Crystal, Space group, Method, Smallest direct bandgap in single-shot GW (G₀W₀) with spin–orbit effects [eV], "Computed ΔEg (direct minus fundamental, SOC-corrected G0W0) [eV]"
CdZn4Cl10, "R-3m, #166", G₀W₀@r2SCAN (with r2SCAN's spin-orbit coupling added), 6.31, 0.00
eulytite (Bi4Si3O12), -, G₀W₀@r2SCAN (with r2SCAN's spin-orbit coupling added), 5.62, 0.07